[ωB97M-V/C-PCM//B3LYP-D4] aqueous-phase Si–C bond cleavage by H2O in a Si(OH)3-CH3 cluster model of low-k organosilicate glass, adduct-free direct route in pure H₂O, 4 explicit waters in addition to the reactants (remark: this method missed its lab check): ΔG of the reactant complex vs. separated reactants (25 °C) = 13.6 kJ/mol, activation Gibbs energy ΔG‡ with respect to separated reactants for the TS forming Si-O, breaking Si-C and transferring 2 H, at 25 °C = 213.4 kJ/mol, Gibbs free energy of the product complex relative to the separated reactants at 25 °C = -71.3 kJ/mol
[ωB97M-V/SMD//B3LYP-D4] Si-N bond breaking by H2O (NH3-assisted, aqueous, Si3N4 cluster model Si(NHSiH3)(NH2)2-NHSiH3), 3 additional explicit water molecules, 1 M etchant, associative mechanism (remark: this method missed its lab check): ΔG of the reactant complex vs. separated reactants (25 °C) = 24.2 kJ/mol, ΔG_TS1 referenced to the separate reactants (Si–O bond making and H transfer, T = 25 °C) = 69.7 kJ/mol, Gibbs free energy of the first intermediate (adduct) relative to the separated reactants at 25 °C = 68.5 kJ/mol, Gibbs free energy of the second intermediate (adduct) relative to the separated reactants at 25 °C = 3.1 kJ/mol, Gibbs energy ΔG of transition state 3 (involving 2 hydrogen transfers) at 25 °C referenced to the reactants at infinite separation = 53.7 kJ/mol, Gibbs free energy change for forming the third intermediate (adduct) from the isolated reactants at 25 °C = 36.2 kJ/mol
[ωB97M-V/SMD//B3LYP-D4] hydrolysis of the Si–N bond in the silicon nitride cluster model Si(NH2)3-NH2 by water in aqueous solution, +2 explicit H2O, pure H2O, associative (remark: this method missed its lab check): ΔG of the reactant complex vs. separated reactants (25 °C) = 16.4 kJ/mol, Gibbs free energy of the first transition state (Si-O bond formation) relative to the separated reactants at 25 °C = 79.9 kJ/mol, relative Gibbs energy of the intermediate adduct (25 °C, separated reactants taken as zero) = -3.0 kJ/mol, ΔG(isolated reactants → transition state 2) for cleavage of the Si–N bond at 25 °C = -1.0 kJ/mol, Gibbs free energy of the product complex relative to the separated reactants at 25 °C = -45.3 kJ/mol
[r²SCAN-D4/SMD//B3LYP-D4] the aqueous cleavage of the Si-Si bond of Si(OH)3-Si(SiH3)2GeH3 (a cluster model of SiGe) by water, 3 further explicit waters, in pure water, associative path (remark: this method missed its lab check): ΔG of the reactant complex vs. separated reactants (25 °C) = 0.8 kJ/mol, Gibbs free energy of the first transition state (Si-O bond formation) relative to the separated reactants at 25 °C = 55.1 kJ/mol, Gibbs free energy of the first intermediate (adduct) relative to the separated reactants at 25 °C = 48.5 kJ/mol, relative Gibbs energy of TS2 (Si-Si cleavage, 25 °C, separated reactants = 0) = 67.1 kJ/mol, relative free energy of the bond-cleaved second intermediate bearing a new group on its center (25 °C, sum of isolated reactants set to zero) = 42.8 kJ/mol, Gibbs free energy of TS3 (H transfer) relative to the separated reactants at 25 °C = 51.2 kJ/mol
[LC-ωPBE-D3(BJ)/SMD//B3LYP-D4] Si–N bond cleavage in Si(NH2)2(OH)-NHSiH3 (silicon nitride cluster model) via acid hydrolysis with aqueous H3O⁺, 1 additional explicit water molecule(s), etchant 1 mol/L, associative pathway (remark: this method missed its lab check; with so few waters the separated reactants lie too high, so the etchant seems too reactive): ΔG of the reactant complex vs. separated reactants (25 °C) = -41.1 kJ/mol, Gibbs free energy of the first transition state (Si-O bond formation) relative to the separated reactants at 25 °C = -27.1 kJ/mol, Gibbs free energy of the first intermediate (adduct) relative to the separated reactants at 25 °C = -36.8 kJ/mol, TS2 free energy vs. free reactants (2 H transfers, 25 °C) = -7.8 kJ/mol, Gibbs free energy of the second intermediate (adduct) relative to the separated reactants at 25 °C = -98.8 kJ/mol, Gibbs energy ΔG of transition state 3 (involving 2 hydrogen transfers) at 25 °C referenced to the reactants at infinite separation = -6.4 kJ/mol
[LC-ωPBE-D3(BJ)/SMD//B3LYP-D4] the aqueous cleavage of the Si-N bond of Si(OSiH3)(NH2)2-NHSiH3 (a cluster model of silicon oxynitride) by H2PO4⁻, 3 further explicit waters, etchant at 1 mol/L, associative path (remark: this method missed its lab check): ΔG of the reactant complex vs. separated reactants (25 °C) = 11.5 kJ/mol, Gibbs free energy of the first transition state (Si-O bond formation) relative to the separated reactants at 25 °C = 28.0 kJ/mol, Gibbs free energy of the first intermediate (adduct) relative to the separated reactants at 25 °C = -28.1 kJ/mol, Gibbs free energy change from the isolated reactants to the second transition state (hydrogen transfer) at 25 °C = -6.5 kJ/mol, Gibbs free energy of the second intermediate (adduct) relative to the separated reactants at 25 °C = -18.8 kJ/mol, ΔG(TS3, Si–N cleavage) vs. separated reactants at 25 °C = 6.6 kJ/mol
[ωB97M-V/SMD//B3LYP-D4] Ti-N bond-breaking reaction in wet etching of an oxidized titanium nitride surface (modeled as the cluster Ti(OH)3-NH2) by aqueous HF2⁻, 3 additional explicit H₂O, etchant at 1 mol L⁻¹, path starting with binding of the new group at the metal center (remark: this method missed its lab check; includes the metal's uptake of water; the metal may hold too few waters): ΔG of the reactant complex vs. separated reactants (25 °C) = -10.9 kJ/mol, relative free energy ΔG of IM1 at 25 °C (bond still intact, new ligand other than water at the metal centre, separated reactants taken as zero) = -42.5 kJ/mol, ΔG_TS2 relative to the free reactants (Ti-F bond forming, T = 25 °C) = -26.8 kJ/mol
[ωB97M-V/SMD//B3LYP-D4] the aqueous cleavage of the Si-O bond of Si(OH)F2-OSiH3 (a cluster model of SiO2) by OH⁻, 6 further explicit waters, etchant at 1 mol/L, associative path (remark: this method missed its lab check): ΔG of the reactant complex vs. separated reactants (25 °C) = -38.5 kJ/mol, Gibbs free energy of the first transition state (Si-O bond formation) relative to the separated reactants at 25 °C = -3.3 kJ/mol, Gibbs free energy of the first intermediate (adduct) relative to the separated reactants at 25 °C = -5.5 kJ/mol, TS2 free energy vs. free reactants (3 H transfers, 25 °C) = 6.6 kJ/mol, Gibbs free energy of the second intermediate (adduct) relative to the separated reactants at 25 °C = -61.0 kJ/mol, ΔG(TS3, Si–O cleavage) vs. separated reactants at 25 °C = 4.3 kJ/mol
[ωB97M-V/C-PCM//B3LYP-D4] hydrolysis of the Al–N bond in the AlN cluster model Al(OH)F(H2O)-NHAl(OH)2(H2O) by H2O in aqueous solution, 3 extra explicit H2O, pure water, hydrolysis reaction (remark: this method missed its lab check; includes the metal's uptake of water; the metal may hold too few waters; forms with a further bridge, which can be much lower, were left out): ΔG of the reactant complex vs. separated reactants (25 °C) = -22.1 kJ/mol, G(TS) − ΣG(isolated reactants) for Al–N bond cleavage at 25 °C = 27.9 kJ/mol, Gibbs free energy of the product complex relative to the separated reactants at 25 °C = -72.1 kJ/mol
[PBE0-D3(BJ)/SMD//B3LYP-D4] aqueous cleavage of the Si-H bond of SiH2(CH3)-H (a cluster model of hydrogen-rich SiC or SiCO) by F⁻, 3 additional explicit water molecules, 1 M etchant, associative mechanism (remark: this method missed its lab check): ΔG of the reactant complex vs. separated reactants (25 °C) = 30.2 kJ/mol, Gibbs free energy of the first transition state (Si-F bond formation) relative to the separated reactants at 25 °C = 77.0 kJ/mol, relative Gibbs energy of the intermediate adduct (25 °C, separated reactants taken as zero) = 70.0 kJ/mol, free energy of the Si–H cleavage/H-transfer transition state TS2 at 25 °C relative to the reactants at infinite separation = 101.5 kJ/mol, Gibbs free energy of the product complex relative to the separated reactants at 25 °C = -3.2 kJ/mol
[ωB97M-V/SMD//B3LYP-D4] the aqueous oxidation of the Si-Si bond of SiH2(SiH3)-SiH3 (a cluster model of silicon) by H2O2, 2 further explicit waters, etchant at 1 mol/L, multistep oxidation (remark: this method missed its lab check): ΔG of the reactant complex vs. separated reactants (25 °C) = 24.8 kJ/mol, Gibbs free energy of the first transition state (Si-O bond formation) relative to the separated reactants at 25 °C = 118.5 kJ/mol, G_rel (intermediate, scissile bond intact, 25 °C, zero at separated reactants) = 111.6 kJ/mol, ΔG(TS2) vs. separated reactants (Si–O forming, Si–Si and O–O breaking, 25 °C) = 117.0 kJ/mol, Gibbs free energy of the product complex relative to the separated reactants at 25 °C = -466.6 kJ/mol
[ωB97M-V/SMD//B3LYP-D4] the aqueous cleavage of the Si-N bond of SiF3-NHSiH3 (a cluster model of silicon nitride) by HF, 1 further explicit water, etchant at 1 mol/L, associative path (remark: this method missed its lab check): ΔG of the reactant complex vs. separated reactants (25 °C) = 24.8 kJ/mol, ΔG_TS1 referenced to the separate reactants (Si–F bond making and H transfer, T = 25 °C) = 29.8 kJ/mol, Gibbs free energy of the first intermediate (adduct) relative to the separated reactants at 25 °C = 24.9 kJ/mol, Gibbs free energy change from the isolated reactants to the second transition state (hydrogen transfer) at 25 °C = 46.5 kJ/mol, Gibbs free energy of the second intermediate (adduct) relative to the separated reactants at 25 °C = -29.5 kJ/mol, free-energy change at 25 °C on going from the isolated reactants to the third transition state (formation of the Si-O bond) = -20.4 kJ/mol